[r²SCAN] Ga22Ir7Li11Pt4 [R-3m]: magnetic moment = 0.00 μB/atom
[r²SCAN] H2NaO4V [Fdd2], gap: HSE06, wavelength: 589, thickness: 500: calculated Kane energy of the transition across the least direct gap = 0.14 eV
[GGA-PBE] Cs2Lu4Rh11 [P-3m1]: density = 7.65 g/cm³, energy above competing phases = 112 meV/atom, cohesive energy = 5.18 eV/atom, states at Fermi level = 0.98 per eV per atom
[r²SCAN] Cu2Ti [P6/mmm]: formation energy = 0.37 eV/atom
[r²SCAN] Pd3Rb2S4 [Fmmm]: volume = 25.0 Å³/atom
[r²SCAN] Ca2MnIrSi2 [P21/m]: volume = 19.4 Å³/atom
[r2SCAN+rVV10] anorpiment (arsenic(III) sulfide): magnetic moment = 0.00 μB/atom
[r²SCAN] Al2B2Na2O7 [P-31c], element: Na: binding energy of the loosest Na atom = 4.76 eV, voltage for the loosest Na atom = 4.76 V, volume that the loosest Na atom takes up = -1.8 Å³, change of the cell's net moment with one Na atom removed = 1 μB, voltage at which the first Na leaves = 4.76 V
[r²SCAN] Co2EuP2 [I4/mmm] (remark: the magnetic order is undecided): largest atomic moment = 6.73 μB, magnetisation = 1.23 T, size of the spin polarisation at Fermi level = 37 %, lead of parallel spins over the best other order = 5 meV per magnetic atom
[VASP (PBEsol with hybrid band edges)] GaP, doped with 10^17 cm⁻³ Be, grown at 720 °C with anion share 0.5 and 10^−1 bar of hydrogen, annealed at 550 °C: log10 of the holes per cm³ = 16.98, log10 of the compensating charge per cm³ = 13.1, supersaturation = -0.712 eV
[r²SCAN] Na2BeO2 [P21/c]: density = 2.48 g/cm³, energy above competing phases = -12 meV/atom, cohesive energy = 4.40 eV/atom
[r2SCAN+rVV10] Ba5Pd3Sn2 [Cmcm]: volume = 34.4 Å³/atom
[GGA-PBE] AuSiTh [P-6m2]: calculated band gap = 0.00 eV
[r²SCAN] BrClNb [F-43m]: density = 5.20 g/cm³, energy above competing phases = 72 meV/atom, cohesive energy = 4.20 eV/atom
[r²SCAN] CuPdPt [P-3m1], (01-12)-oriented surface: work function = 5.26 eV
[VASP (PBEsol)] Pd Σ5(310) with P: boundary energy = -0.203 J/m², segregation energy = -1.91 eV per solute, segregation energy of the least bound solute = -1.91 eV
[RPBE] ScOsGe [P-62m], (11-21) surface (remark: on the ScGe side of (11−21), nearest to Os): barrier to splitting gaseous N2 in RPBE = 0.72 eV, barrier to splitting adsorbed N2 in RPBE = 1.14 eV, transition-state energy for splitting N2 in RPBE = 0.72 eV, energy of N2's fragments side by side in RPBE = -0.43 eV
[RPBE] CdCu3InZn [P63mc], (10-10)-oriented surface: adsorption energy of H by RPBE = 0.00 eV, adsorption energy of CH3 by RPBE = 1.12 eV, adsorption energy of H less that of CH3 by RPBE = -1.12 eV
[r2SCAN+U] CuCrO4 [Cmcm], neutral O vacancy: change of the net moment by a vacancy = 0.82 μB
[RPBE harmonic vibrations] Pt3Sn on Re(0001) at 180 °C and +1.5% strain: M-CO stretch of atop CO = 421 cm⁻¹
[our DFT code (rVV10)] [Zn(pz)2(TiF6)] (pz = pyrazine) with an applied strain of +0.5%: free diameter at the neck = 3.78 Å, binding of CO2 = 54.5 kJ/mol, binding of C2H2 = 61.4 kJ/mol, binding of Xe = 45.4 kJ/mol
[r2SCAN ΔSCF with a full core hole] Br–Si(O)–O–Si–H dimer (ε = +1%): Si 2p shift of the right atom = 1.11 eV
[r²SCAN] Pd4As3Se5 [R3]: volume = 19.6 Å³/atom
[r2SCAN+rVV10] Al2BeCdSe5 [P1]: calculated band gap = 2.81 eV